Simulation summary

Ta2WVS8 in Imm2, at 0.5 GPa; DFT-LDA; volume 17.1 Å³ per atom